| Formula | Method | Result |
|---|---|---|
| film of orthorhombic Zr3AlN(010) on hexagonal TaSi2(10-10) | r2SCAN+rVV10 | work per unit area to separate the interface into two free surfaces 4.07 J m⁻²; minimum distance across the interface d_min 2.56 Å; ΔΦ (Zr3AlN relative to TaSi2) -0.564 eV |
| film of tetragonal Ti5Se4(110) on fcc Au(110) | r2SCAN+rVV10 | work per unit area to separate the interface into two free surfaces 1.32 J m⁻²; minimum distance across the interface d_min 2.67 Å; ΔΦ (Ti5Se4 relative to Au) -1.42 eV |
| I-42d CdSnAs2(110) on F-43m BN(110) | r2SCAN+rVV10 with HSE06 band edges | valence band offset (CdSnAs2 relative to BN) 2.16 eV; conduction band offset (CdSnAs2 relative to BN) -3.45 eV |
| I41/amd MoB(001) on Fm-3m ThP(100) | r2SCAN+rVV10 | work per unit area to separate the interface into two free surfaces 2.30 J m⁻²; minimum distance across the interface d_min 2.08 Å; ΔΦ (MoB relative to ThP) 1.84 eV |